Calculated properties

formula & space group & case & theory & remark & result \\
\hline
Ta4ZrS & P4/nmm & - & r2SCAN & - & volume 18.3 Å³ per atom \\
CuNaO2 & Cmcm & - & r2SCAN & - & shear modulus 27 GPa; Young's modulus 69 GPa \\
Zr3Al3C5 & P63/mmc & (0001) surface & r2SCAN & on the Al side of (0001), nearest to Al & barrier to splitting adsorbed NH3 in r2SCAN 0.84 eV; transition-state energy for splitting NH3 in r2SCAN -0.41 eV; energy of NH3's fragments side by side in r2SCAN -1.87 eV \\
Rh2Mg3F12 & P-421m & - & r2SCAN & - & net moment 0.00 μB per atom \\
TlBi4Sb3I22 & P-1 & - & r2SCAN & - & volume 46.3 Å³ per atom \\
Zn3Li2K2S5 & I-4 & - & HSE06 & - & calculated least direct gap 3.73 eV \\
Sn2Cu5V & Pm & - & HSE06 & - & volume 15.0 Å³ per atom \\
PbYIO6 & P-31c & - & r²SCAN+rVV10 & - & energy of formation -1.61 eV per atom \\
BaSc4RuIr3 & P4/nmm & - & r2SCAN & - & energy of formation -0.84 eV per atom \\
HfIr & Cmcm & (111) surface & r2SCAN & - & surface energy 2.06 J/m² \\
Cu2MgGeSe4 & I-42m & interstitial H & the study of a defect (r²SCAN+rVV10, against HSE06's band edges) & - & defect's formation energy in mid-gap, under the growth that favours it 1.74 eV \\
Rh6Ba4O19 & I23 & - & r2SCAN & - & energy of formation -1.46 eV per atom \\